hydroxylated α-cristobalite SiO$_{2}$(101) (single silanols, 4.9 OH/nm²), band of the Si-O stretch of OH bonded to La and Si (mixed with the Si-O stretch of OH bonded to Si; one mode per cell) at the reacting site before the step La-O-H* + HfCl4 → La-O-HfCl3* + HCl (earlier: LaCp3 binds at O-H and loses Cp as CpH, then H2O replaces the grafted group's Cp with OH, releasing CpH (twice)), slab model with a cell area of 1.6 nm² | DFT-PBEsol (remark: such values missed their lab check in r2SCAN+rVV10; other bonds also changed, which the equation doesn't show) | harmonic wavenumber: 872 cm^-1